{"compound": "Hf2Zr2Te3Se3S2", "system": "sheet", "method": "PBE", "mean NN distance [Å]": 2.650, "thickness between the outermost atoms [Å]": 3.804, "unit-cell parameter a [Å]": 7.587, "b-axis lattice constant [Å]": 7.628, "average distance between S and its 3 nearest neighbours [Å]": 2.549, "average distance between Te and its 3 nearest neighbours [Å]": 2.919}